{"compound": "a shorted capacitor of polar (Pca21) Hf0.5Zr0.5O2 (001) between RuAl(110) electrodes", "system": "8 cation planes thick, ordered alloy, CsCl-type RuAl strained to fit the film, abrupt single-domain model, polarization counted from cubic fluorite, with 1 O removed for each outermost cation at its top interface, polarized toward the top interface", "method": "PBEsol with a finer k-mesh on r2SCAN+rVV10 geometries", "remark": "not checked against measurements; includes any change in the interface's reconstruction", "energy change from the stoichiometric interface (relative to O2 at 0 K, uncorrected) [eV per O removed]": 3.95}
{"compound": "a shorted capacitor of polar (Pca21) Hf0.5Zr0.5O2 (001) between O-ended RuO2(100) electrodes", "system": "8 cation planes thick, ordered alloy, rutile RuO2 strained to fit the film, abrupt single-domain model, polarization counted from cubic fluorite, with 1 O removed for each outermost cation at its top interface, polarized toward the top interface", "method": "r2SCAN+rVV10", "remark": "not checked against measurements; an electrode reconstructed; an energy is sensitive to spin; the reference film became distorted at an interface; includes any change in the interface's reconstruction", "energy change from the stoichiometric interface (relative to O2 at 0 K, uncorrected) [eV per O removed]": 3.06}